transition-state theory on HSE06-D3(BJ)//r²SCAN+rVV10 run on amorphous SiO2 with 4.1 OH per nm², etch step (*O)3SiF + NH3(g) → (*O)2SiF(NH2) + *OH (NH3 breaking the Si-O back bond), at the Si that starts bonded to F at 1.58, O at 1.60, O at 1.61 and O at 1.63 Å, whose 1.61 Å bond breaks, 1.45 nm² cell (remark: r2SCAN+rVV10 missed its lab check on barriers; a higher saddle may lie on the way; one patch of a glass that a learned potential made; one site of one small amorphous model; the reference surface relaxed to a lower form; the surface is metastable, as it has a lower form) finished: log10 of the reaction rate per free site in s⁻¹ from the gas phase at 1 Torr and 25 °C = -6.9, log10 of the reaction rate per free site in s⁻¹ from the gas phase at 1 Torr and 250 °C = -3.3, log10 of the reaction rate per free site in s⁻¹ from the gas phase at 1 Torr and 600 °C = -1.2, decadic logarithm of the barrier-crossing rate constant in s⁻¹ from the adsorbed state at 25 °C = -6.5, decadic logarithm of the barrier-crossing rate constant in s⁻¹ from the adsorbed state at 250 °C = 1.4, decadic logarithm of the barrier-crossing rate constant in s⁻¹ from the adsorbed state at 600 °C = 5.5
transition-state theory on rev-vdW-DF2//r²SCAN+rVV10 run on clean Si(001)-(2×1) with one Sn atom in the nearest equivalent top-layer site not bonded to the reaction site, reaction SiH4(g) → SiH3* + H* (dissociative adsorption) at the two atoms of one dimer (bare Si and bare Si), 2.36 nm² cell (remark: r2SCAN+rVV10 missed its lab check on barriers) finished: log10 of the reaction rate per free site in s⁻¹ from the gas at 1 Torr and 400 °C = 2.5, log10 of the reaction rate per free site in s⁻¹ from the gas at 1 Torr and 600 °C = 2.6, log10 of the reaction rate per free site in s⁻¹ from the gas at 1 Torr and 800 °C = 2.8, log10 of the reaction rate per free site in s⁻¹ from the gas at 1 Torr and 1000 °C = 2.9, log k (base 10, s⁻¹) referenced to the adsorbed state, T = 400 °C = 9.7, log k (base 10, s⁻¹) referenced to the adsorbed state, T = 600 °C = 10.2
transition-state theory on HSE06-D3(BJ)//r²SCAN+rVV10 with a CCSD(T) cluster correction run on Si(100)-(2×1):H, one H per surface dimer atom, reaction Si-H* + MoCl5 → Si-Cl* + MoHCl4 (ligand's swap with surface hydrogen), 1.18 nm² cell (remark: not checked against measurements) finished: log10 of the reaction rate per free site in s⁻¹ from the gas at 1 Torr and 100 °C = 1.6, log10 of the reaction rate per free site in s⁻¹ from the gas at 1 Torr and 200 °C = 1.2, log10 of the reaction rate per free site in s⁻¹ from the gas at 1 Torr and 300 °C = 1.0, log10 of the reaction rate per free site in s⁻¹ from the gas at 1 Torr and 400 °C = 0.9, log k (base 10, s⁻¹) referenced to the adsorbed state, T = 100 °C = 1.6, log k (base 10, s⁻¹) referenced to the adsorbed state, T = 200 °C = 3.8
transition-state theory on r²SCAN+rVV10 run on clean, fully strained Si0.5Ge0.5(001)-2×1, lattice-matched in plane to Si (strain −2.0%), reaction GeH4(g) → GeH3* + H* (dissociative adsorption) at the two atoms of one dimer (bare Si and bare Si), 2.36 nm² cell (remark: this method missed its lab check on barriers; one random arrangement of the alloy) finished: log10 of the reaction rate per free site in s⁻¹ from the gas at 1 Torr and 400 °C = 2.6, log10 of the reaction rate per free site in s⁻¹ from the gas at 1 Torr and 600 °C = 2.7, log10 of the reaction rate per free site in s⁻¹ from the gas at 1 Torr and 800 °C = 2.8, log10 of the reaction rate per free site in s⁻¹ from the gas at 1 Torr and 1000 °C = 3.0, log k (base 10, s⁻¹) referenced to the adsorbed state, T = 400 °C = 8.6, log k (base 10, s⁻¹) referenced to the adsorbed state, T = 600 °C = 9.5